SnZrBr$_6$ (space group C2/m), atomically thin sheet, N = 2 layers by MGGAC => E$_{vac}$ − E$_{CBM}$ 4.50 eV
Rb$_2$SrSn$_2$Se$_4$ (100) surface (space group C2/m), 7.9 Å slab by r2SCAN => E$_{vac}$ − E$_{CBM}$ 3.05 eV
TaMoSe$_4$ (space group Cm), atomically thin sheet, 1-layer by BEEF-vdW => E$_{vac}$ − E$_{CBM}$ 5.40 eV
SrCaHgP2 (space group Cmc21), (100) surface, 8.5 Å film by sX-LDA => E$_{vac}$ − E$_{CBM}$ 3.31 eV
BaBePH (11$\bar{2}$0) surface (space group P3m1), 9.9 Å slab by HISS => E$_{vac}$ − E$_{CBM}$ 1.88 eV
K$_2$TlPO$_4$ (100) surface (space group Imm2), 11.3 Å slab by HSE06 => E$_{vac}$ − E$_{CBM}$ 1.02 eV
Hf2TiS5Se (space group Cm), sheet, 3 layers by r²SCAN+rVV10 => E$_{vac}$ − E$_{CBM}$ 5.60 eV
Cs$_2$YbCl$_4$ (100) surface (space group I4/mmm), 5.3 Å slab by HSE06 => E$_{vac}$ − E$_{CBM}$ 1.13 eV
YbCuSb (space group P63mc), (11-20) surface, 6.7 Å film by r2SCAN (remark: 4f levels left out) => E$_{vac}$ − E$_{CBM}$ 3.75 eV
Hf4ZrS10 (space group C2/m), sheet, 2 layers by r²SCAN-L => E$_{vac}$ − E$_{CBM}$ 5.11 eV
Tl$_5$BiSe$_4$ (010) surface (space group C2/m), 4.3 Å slab by PBEsol => E$_{vac}$ − E$_{CBM}$ 2.89 eV
Fr$_4$OCl$_2$, (100)-oriented film, ≈14-Å-thick layer, indices in the ordered crystal's lattice basis by optPBE-vdW => E$_{vac}$ − E$_{CBM}$ 2.26 eV